Calculated properties

* vanadium tungsten molybdenum oxide (V2W8Mo2O35) in P1: DD-RSH-CAM with spin-orbit coupling calculated excess of the least direct gap over the band gap by DD-RSH-CAM 0.00 eV
* hafnium tantalum copper carbide (Hf4Ta8CuC10) in P2/m: DFT (r2SCAN) formation energy -0.7 eV per atom